Simulation summary

[DFT-r2SCAN] Rh2NiAl in P4/mmm, neutral N interstitial, 32-atom cell: max. displacement of host atoms = 0.216 Å
[r2SCAN+D3(BJ)] Pt4TiSe10 in P-3m1, #164, neutral platinum self-interstitial (Pt_i), 45-atom cell: max. displacement of host atoms = 0.231 Å
[DFT-r2SCAN] TaSi2 in P3_212, #153, neutral carbon interstitial (C_i), 27-atom cell: max. displacement of host atoms = 0.330 Å
[DFT-PBEsol] VAgF6 in C2/m, #12, neutral hydrogen interstitial (H_i), 32-atom cell: max. displacement of host atoms = 0.700 Å
[DFT-r2SCAN] Al3Ga4N3P4 in Cm, #8, neutral vacancy on the aluminum sublattice (V_Al) (next to 1 N), 42-atom cell: max. displacement of host atoms = 0.358 Å
[DFT-r2SCAN] Zn3Pt12Nb in P4/mmm, #123, neutral nitrogen interstitial (N_i), 32-atom cell: max. displacement of host atoms = 0.188 Å
[DFT-HSE06] WCaO4 in P2/c, #13, neutral argon interstitial (Ar_i), 24-atom cell: max. displacement of host atoms = 1.027 Å
[r2SCAN+D3(BJ)] ZnTe in P-3m1, #164, neutral zinc self-interstitial (Zn_i), 36-atom cell: max. displacement of host atoms = 0.032 Å
[DFT-r2SCAN] CuAu4 in C2/m, #12, neutral hydrogen interstitial (H_i), 30-atom cell: max. displacement of host atoms = 0.129 Å
[DFT-r2SCAN] Hg2CdTe3 in P3m1, #156, neutral lithium interstitial (Li_i), 36-atom cell: max. displacement of host atoms = 0.451 Å
[DFT-r2SCAN] B6PAs3Sb2 in P3m1, #156, neutral oxygen interstitial (O_i), 48-atom cell: max. displacement of host atoms = 0.436 Å
[DFT-r2SCAN] InNiRbCl6 in P312, #149, neutral indium self-interstitial (In_i), 27-atom cell: max. displacement of host atoms = 0.246 Å